DFT results

rev-vdW-DF2 gives CH3CH2CH2CH3 adsorbed on Al/Cu-terminated θ-CuAl2(101) a longest C-C bond length within the adsorbate of 1.53 Å.
rev-vdW-DF2 gives Rh(EtCp)(cod) adsorbed on Rh(211) precovered with 7.9 NH per nm² (1.78 nm² cell, cod: 1,5-cyclooctadiene) a longest C-C bond length within the adsorbate of 1.54 Å and a longest Rh-C bond length within the adsorbate of 2.31 Å.